- hexagonal BaSi<sub>2</sub> (barium disilicide) (P6/mmm), (10-11) facet, t<sub>film</sub> = 8.7 Å: r²SCAN work function 3.04 eV
- cubic Mg<sub>2</sub>Ca<sub>6</sub>N (Fm-3m), (111) facet, t<sub>film</sub> = 11.8 Å: HSE work function 3.38 eV
- layered perovskite Sr2RuO4 (I4/mmm), (100) surface, 7.7 Å film: r²SCAN work function 3.12 eV
- trigonal Co<sub>2</sub>RuMo<sub>3</sub>Si<sub>3</sub> (P3m1), (11-20) facet, t<sub>film</sub> = 5.9 Å: r²SCAN work function 4.40 eV
- trigonal InAgNi<sub>2</sub> (P-3m1), (10-10) facet, t<sub>film</sub> = 10.2 Å: HSE work function 3.99 eV
- Ta2NbRu2Cu (P4mm), (110) surface, 8.5 Å film: DFT-LDA work function 4.34 eV
- NbMn2S6, sheet: GGA-PBEsol work function 5.60 eV
- trigonal Au<sub>2</sub>CaBaAs<sub>2</sub> (P-3m1), (11-20) facet, t<sub>film</sub> = 6.7 Å: GGA-PBEsol work function 3.76 eV
- orthorhombic CuRhCa<sub>3</sub> (Pmmn), (001) facet, t<sub>film</sub> = 6.5 Å: rVV10 work function 3.58 eV
- tetragonal InCo<sub>2</sub>Nb<sub>2</sub> (P4/mbm), (100) facet, t<sub>film</sub> = 3.5 Å: r²SCAN work function 4.17 eV
- hexagonal W<sub>2</sub>NbZrN<sub>4</sub> (P-6m2), (11-20) facet, t<sub>film</sub> = 4.4 Å: vdW-DF-cx work function 3.62 eV
- tetragonal SnNiRhLaAs (P4/nmm), (100) facet, t<sub>film</sub> = 6.4 Å: HSE (remark: doubtful: the cell's symmetry or starting geometry may have kept it from a lower structure) work function 3.91 eV
- Sn<sub>3</sub>Se<sub>4</sub>, Bi at the Sn position (site 1 of 2) in a sheet, substitution level 1/12: HSE (remark: doubtful: the cells may differ in a second way, such as a distortion that only some of them made, so their differences needn't come from the stated change) work function 5.20 eV
- rhombohedral Cu<sub>4</sub>Ag<sub>2</sub>Ni (R3m), (11-20) facet, t<sub>film</sub> = 4.0 Å: WC work function 4.33 eV
- rhombohedral CuPd (R-3m), (10-10) facet, t<sub>film</sub> = 9.3 Å: HISS work function 4.78 eV
- SnNiTiS<sub>3</sub>, sheet: GGA-PBEsol work function 4.04 eV